Simulation summary

TaNbFe2Co2Ga2 (space group P-4m2) by MACE-MPA-0 (machine-learned potential) -> energy of mixing from NbFeCoGa and TaFeCoGa in the F-43m structure -1.266 meV/atom